## Mo(CO)(NO)* dissociation into Mo(NO)* and CO* on Mo(111)
RPBE//rev-vdW-DF2 results
activation barrier from the adsorbed reactant: 0.58 eV

## amorphous In-Ga-Zn-O (In:Ga:Zn = 1:3:6), Zn atom (bonded to 4 O; 3.75 Å from the defect) at an O vacancy (charge 0; the missing O was bonded to 1 In and 2 Zn; nearest metals Zn at 1.6 Å, Zn at 1.7 Å, In at 1.9 Å, Zn at 3.0 Å and Zn at 3.0 Å)
HSE06 on r2SCAN geometries results
remark: such values missed their lab check; a learned potential made the glass; the sign means little, as η is near 1
quadrupole coupling C_Q of ⁶⁷Zn: -14.4 MHz

## amorphous In-Ga-Zn-O (In:Ga:Zn = 1:3:2), Ga atom (bonded to 4 O at 1.82 to 1.87 Å), sample 2, generated by quenching, no defect introduced
r2SCAN results
remark: such values missed their lab check; a learned potential made the glass
quadrupole coupling C_Q of ⁷¹Ga: -6.7 MHz
field-gradient asymmetry η: 0.85

## low quartz (silica), Au interstitial, most stable geometry for each charge state
r2SCAN results
remark: the supercell may bias an open shell's anisotropy; not checked against measurements
slope of the formation energy with tensile biaxial strain in the (001) plane (charge +2, Fermi level at the valence band top): -55 meV/%
slope of the formation energy with tensile strain under uniaxial stress along [100] (charge +2, Fermi level at the valence band top, minimum over orientations): -42 meV/%
slope of the formation energy with tensile strain under uniaxial stress along [100] (charge +2, Fermi level at the valence band top, maximum over orientations): 16 meV/%

## gas-phase dissociation Ir(allyl)(CO)2⁻ → Ir(CO)2 + allyl⁻
ωB97M-V//ωB97X-D3(BJ) results
remark: not checked against measurements
dissociation energy at 0 K: 3.42 eV

## dissociation of adsorbed CH$_{3}$CHCH into adsorbed CH$_{2}$CHCH and H on the Al/Ir-terminated IrAl(110) surface
harmonic transition-state theory on r2SCAN+rVV10//rev-vdW-DF2 results
remark: the same calculation in rev-vdW-DF2 missed its lab check on barriers
log10 of the forward rate constant in s⁻¹ (200 °C): 3.7
log10 of the forward rate constant in s⁻¹ (300 °C): 5.3
log10 of the forward rate constant in s⁻¹ (400 °C): 6.5
log10 of the backward rate constant in s⁻¹ (300 °C, per site at unit coverages): 4.4

## perovskite-phase LaYbO$_{3}$, orthorhombic Pnma, fully relaxed, pseudocubic setting with a ≤ b ≤ c
PBEsol on r2SCAN+rVV10 geometries results
remark: not checked against measurements
mean Born effective charge of O along a: -2.72 e
mean Born effective charge of O along b: -2.72 e
mean Born effective charge of O along c: -2.53 e

## gas-phase reaction HfCpCl3 + SiH3NHSiH3 → Hf(N(SiH3)2)CpCl2 + HCl, second reactant: a molecular model of an imide bridge; surface modeled: silicon nitride
ωB97X-D3(BJ) results
Hf-Cl distance (reacting bond in the first reactant): 2.35 Å
Hf-Cl Mayer bond order (reacting bond in the first reactant): 1.10
Hirshfeld charge on the Hf in the first reactant: 0.56 e
H-N distance (reacting bond in the second reactant): 1.01 Å
H-N Mayer bond order (reacting bond in the second reactant): 0.91

## cubic scandium oxide, B atom occupying a Sc lattice site, 24d Wyckoff site with 6 oxygen neighbors, average site–O distance 2.12 Å
DD-RSH-CAM results
remark: the host's gap may be too wide
transition level above valence band (0/-2): 6.04 eV
transition level below conduction band (0/-2): 1.24 eV

## cyclo-[CCCHCHCH] on Si-terminated Mo$_{3}$Si(110)
RPBE//rev-vdW-DF2 results
remark: the same calculation in rev-vdW-DF2 missed its lab check
formation energy (against CH4(g) and H2(g)): 7.17 eV

## wurtzite AlN in P63mc, Hf on Al's site, in its lowest form at each charge
DD-r2SCAN results
remark: not checked against measurements
lowest principal value of the elastic dipole (positive if it expands the crystal) (charge +1, Fermi level at the valence band top): 9.5 eV
middle principal value of the elastic dipole (positive if it expands the crystal) (charge +1, Fermi level at the valence band top): 9.5 eV
highest principal value of the elastic dipole (positive if it expands the crystal) (charge +1, Fermi level at the valence band top): 13.2 eV

## In$_{2}$O$_{3}$ in the amorphous phase, H atom (neighbours In at 1.90 Å (which has 5 O), In at 2.07 Å (5 O), In at 2.35 Å (5 O); nearest O at 2.79 and 2.80 Å) at an O vacancy holding two H (charge 0; as two H on metals; the missing O was bonded to 4 In; nearest metals In at 2.0 Å, In at 2.2 Å, In at 2.3 Å, In at 2.6 Å and In at 3.7 Å)
HSE06 on r2SCAN geometries results
remark: such values missed their lab check, which had only other elements; a learned potential made the glass
quadrupole coupling C_Q of ²H: 0.052 MHz
field-gradient asymmetry η: 0.24

## formation of cyclo[CH$_{2}$CHCHCHCHCH]* and H* from 1,3-cyclohexadiene adsorbed on W(110), chd: 1,3-cyclohexadiene
harmonic transition-state theory on rev-vdW-DF2 results
remark: this method missed its lab check on barriers
log10 of the forward rate constant in s⁻¹ (200 °C): 11.7
log10 of the forward rate constant in s⁻¹ (300 °C): 12.0
log10 of the forward rate constant in s⁻¹ (400 °C): 12.2
log10 of the backward rate constant in s⁻¹ (300 °C, per site at unit coverages): 5.4
log10 of the reaction probability per collision from the gas (300 °C): 0.0

## excess Ir atom in non-crystalline Zr$_{41}$Si$_{11}$N$_{48}$, relaxation started from the biggest holes in the network, averaged over sites
r2SCAN results
remark: this method missed its lab check; a learned potential made the glass; single hops understate the barrier to diffusion
barrier of the easiest single hop: 1.31 eV
solution energy at the easiest hop's saddle (against bulk Ir): 1.12 eV

## amorphous In-Ga-Zn-O (In:Ga:Zn = 10:1:1), O atom (bonded to 3 In; 2.94 Å from the defect) at an O vacancy (charge +2; the missing O was bonded to 3 In; nearest metals In at 2.3 Å, In at 2.5 Å, In at 3.0 Å, In at 3.2 Å and In at 3.5 Å)
r2SCAN results
remark: such values missed their lab check; a learned potential made the glass
quadrupole coupling C_Q of ¹⁷O: 5.20 MHz
field-gradient asymmetry η: 0.32

## decomposition of surface-bound CHCHO to surface-bound C$_{2}$H$_{2}$ and oxygen adatom on Rh(211)
harmonic transition-state theory on optB88-vdW//rev-vdW-DF2 results
remark: the same calculation in rev-vdW-DF2 missed its lab check on barriers
log10 of the forward rate constant in s⁻¹ (200 °C): 5.0
log10 of the forward rate constant in s⁻¹ (300 °C): 6.3
log10 of the forward rate constant in s⁻¹ (400 °C): 7.2
log10 of the backward rate constant in s⁻¹ (300 °C, per site at unit coverages): 2.3

## 3C-silicon carbide in No. 216, F atom occupying a C lattice site, 3C polytype, charge +2, spin 1/2, about C3v symmetry, nucleus: C with 4 Si at 1.87 to 1.89 Å, 4.53 Å from the atom with the most spin, mean of 6 alike
r2SCAN on HSE06 geometries results
remark: probably depends on the cell's size; in a test radical the isotropic part was over 25% off the all-electron value
isotropic ¹³C hyperfine coupling a: 15.2 MHz
axial ¹³C hyperfine coupling b (A∥ = a + 2b): 0.17 MHz

## α-MoO$_{3}$ (010), clean surface, ligand transfer O* + Hacac → O-H* + acac*, which hands acac to a top Mo atom (originally bonded to 6 O), simulation cell with a 1.29 nm² cross-section parallel to the surface
HSE06-D3(BJ)//r2SCAN+rVV10 results
remark: not checked against measurements; the slab may be too thin
adsorption energy before reaction (negative if bound): -0.38 eV
reaction energy (from the separated reactants to the product): 0.34 eV
reaction energy (from the separated reactants to the product, at the best site found): -0.02 eV

## aqueous [Mn(NH3)3(H2O)3]³⁺, octahedral, quintet
B3LYP-D4/C-PCM with no outer waters results
shortest bond length from Mn to ammonia: 2.028 Å
longest bond length from Mn to ammonia: 2.037 Å
shortest bond length from Mn to water: 2.031 Å
longest bond length from Mn to water: 2.203 Å

## wurtzite-phase AlN in which 2.08% of the anions are replaced by carbon and 2.08% by oxygen, Al$_{48}$CN$_{46}$O supercell, cell shape and volume relaxed to zero stress
PBEsol results
longitudinal sound speed along c at open circuit: 10.42 km/s

## palladium silicide in No. 189, unsupported nanowire of diameter 0.45 nm with its axis along [0001], made, wire stoichiometry Pd$_{2}$Si$_{2}$, 4 atoms in the 1D unit cell, temperature 300 K, axial current flow
RPBE on rescaled r2SCAN geometries results
remark: not checked against measurements; partly reconstructed from the ideal cut; gapped, so only thermal carriers conduct and the value is very unsure
ballistic conductance: 0.0009 G₀
ballistic conductance per cross-sectional area: 0.0004 ×10¹⁵ S/m²
ratio to the bulk's ballistic conductance per area: 0.0009
ratio to the bulk's conductivity (at the same constant relaxation time): 0.0001

## one Ru interstitial in carbon-doped oxide (SiCOH) with one in four bridges being CH$_{2}$, ε$_{F}$ = E$_{g}$/2, referenced to the VBM
HSE06 on r2SCAN geometries results
remark: not checked against measurements; the glass is a bond-switching model
most stable charge state: 0.00 e

## m-zirconia, Hf interstitial, lowest-energy structure on the migration pathway
HSE06 results
remark: a rival form or path lies close; not checked against measurements
relaxation volume (charge +4, Fermi level at the valence band top): 21.9 Å³
relaxation volume (charge +4, Fermi level at the conduction band bottom): 19.6 Å³

## SiGe cluster model GeH$_{2}$(SiH$_{3}$)-OH in the intermediate state of its Ge–O bond-breaking reaction with HF in water, 3 further explicit waters, etchant at 1 mol/L, associative path; at this point: adduct
ωB97M-V/SMD//B3LYP-D4 results
Ge-O Wiberg bond order (bond to the leaving group): 0.20
intrinsic atomic orbital charge on the central Ge: 0.67 e
intrinsic atomic orbital charge on the leaving O: -0.75 e
Ge-F Wiberg bond order (new bond): 0.46

## interstitial O in amorphous In-Ga-Zn oxide (In:Ga:Zn = 3:1:2), at a site where it rests at charge 0 as a peroxide ion, with O bonded to Zn at 2.02 Å, and O bonded to Zn at 1.93 Å, Ga at 1.98 Å, In at 2.39 Å, Fermi level at the conduction band minimum, against ½O2
DD-PBE0 results
remark: a learned potential made the glass; not checked against measurements, and a related check on crystals missed; a single hole may be bound too weakly; one site in one model
formation energy (charge -1): 0.45 eV

## carbon substituting for silicon at the B20 CoSi(001)–O-terminated α-quartz SiO$_{2}$(0001) coincidence interface, most energetically favourable site, 1 impurity atom per 1.54 nm², cell matching 8:7, misorientation 0°, strain on SiO$_{2}$ 2.9%/1.8%
r2SCAN results
remark: an idealized interface, with no sites tried inside the SiO2; the partner has distorted; the host has moments that may be an artifact; the interface was relaxed in a higher electronic state
shortest C-Co distance from the solute: 1.83 Å
shortest C-Si distance from the solute: 1.91 Å
Bader charge of the C solute: -1.44 e
Voronoi volume of the C solute: 9.6 Å³

## anatase TiO$_{2}$(001) hydroxylated to 4.7 terminal OH groups/nm², N atom (in C4H13N2OTi; bonded to 2 C and Ti; one of 2 alike) of the adsorbed product of the step O-Ti(NMe2)3* + H2O → O-Ti(NMe2)2(OH)* + HNMe2 (earlier: Ti(NMe2)4 binds at O-H and loses NMe2 as HNMe2), coverage 0.78 × 10¹⁴ cm⁻²
HSE06 ΔSCF on r2SCAN+rVV10 geometries results
remark: its lab check passed, but had no case like this; the real surface's full reconstruction is left out; the product may have lower forms
core-level N 1s binding energy (from the vacuum level of the adsorbate-free surface, calibrated to one measured line): 402.92 eV

## gas-phase reaction Pt(CO)3(SMe2) → Pt(CO)2(SMe2) + CO
a collision-limit estimate on CCSD(T)//PBE0-D3(BJ) results
remark: not checked against measurements; at the collision or kT/h limit
log10 of an upper bound on the high-pressure rate constant in s⁻¹ (400 °C): 13.1

## cleavage of the TeO$_{2}$Cl–Cl bond in gas-phase TeO$_{2}$Cl$_{2}$
ωB97M-V//ωB97X-D3(BJ) results
remark: not checked against measurements
bond dissociation energy at 0 K: 2.19 eV

## an O vacancy with added H near the interface of amorphous SiO2 on amorphous InGaZnO4 (model 2), 6.6 Å into the amorphous InGaZnO4 from interface 1
HSE06 results
remark: one site in one model; one charge is only metastable; the passivant doesn't stay bonded at the defect; includes a wider rearrangement of the stack; its depth differs with its charge; this method missed its lab check
transition level above valence band of amorphous InGaZnO4 (+3/+2): 3.95 eV

## the gas-phase dissociative electron attachment e⁻ + SiCpF → SiF + Cp⁻
ωB97M-V//ωB97X-D3(BJ) results
remark: not checked against measurements
thermochemical threshold energy at 0 K: 1.57 eV

## 2H-MoSe2 (P63/mmc) with Ta on 3.12% of the Mo sites (5.0×10²⁰ cm⁻³), bulk layered crystal, periodic array of neutral dopants, at the undoped r2SCAN+rVV10 lattice, site symmetry -6m2
r2SCAN+rVV10 results
remark: not checked against measurements
mean nearest-neighbor distance of Ta: 2.563 Å
displacement of Ta from the lattice site: 0.00 Å
mean nearest-neighbor distance of the replaced atom in the undoped host: 2.530 Å